Calculated properties

crystal & space group & method & result \\
\hline
YPt2In & P63/mmc & DFT (r2SCAN) & calculated density 12.21 g/cm³; energy above the convex hull of competing phases -26 meV per atom; atomisation energy per atom 5.54 eV atom⁻¹; N(EF) 0.56 per eV per atom \\
K2CrSe2 & Ibam & r²SCAN+rVV10 & calculated density 3.24 g/cm³; energy above the convex hull of competing phases 58 meV per atom; atomisation energy per atom 3.26 eV atom⁻¹ \\
Ba2PdWO6 & Fm-3m & DFT (PBE) & calculated density 7.62 g/cm³; energy above the convex hull of competing phases 103 meV per atom; atomisation energy per atom 5.61 eV atom⁻¹ \\
BaNiF4 (barium nickel fluoride) & Cmc21 & DFT (r2SCAN) & calculated density 5.21 g/cm³; energy above the convex hull of competing phases 0 meV per atom; atomisation energy per atom 4.94 eV atom⁻¹ \\